Computed values

Formula & Case & Functional & Remark & Initial-state contribution to the Te 3d core-level shift relative to substitutional Te on the Si site in charge state +2 [eV] \\
\hline
elemental silicon & Te_{Si}–Te_{Si} complex, charge 0, atom: Te with 6 Si at 2.58 to 3.30 Å and 1 Te at 3.32 Å, part of the defect & r2SCAN ΔSCF & such values missed their lab check, which had only other elements; one k-point can split like atoms by about 0.3 eV & -1.97 \\